Compound  Method  W_sep [J/m^2]  Closest atomic contact across the interface [angstrom]  Interfacial contact potential [eV]
cubic Sc3InN(100) on cubic TiN(100)  r²SCAN+rVV10  1.52  2.28  0.584